DFT-HSE06 predicts that antisite Sc on the W sublattice in orthorhombic O₁₂Sc₂W₃ (Wyckoff position 8d at (0.14, 0.4, 0.38)) has a triple donor level (3+/2+) above E_v of 0.56 eV, a triple donor level (3+/2+) below E_c of 5.19 eV, a double donor level (2+/+) above E_v of 2.09 eV, a double donor level (2+/+) below E_c of 3.66 eV, a donor level (+/0) above E_v of 2.42 eV and a donor level (+/0) below E_c of 3.32 eV.
r2SCAN with HSE06 band edges predicts that F on O's site in GeSi3O8 (P3221) (site 6c at 0.06 0.85 0.56, in the growth that favours it most) (remark: further charges may be stable) has a formation energy at the VBM for charge state +1 of -2.19 eV, a formation energy at the VBM for charge state 0 of 2.06 eV and a formation energy at the VBM for charge state -1 of 6.27 eV.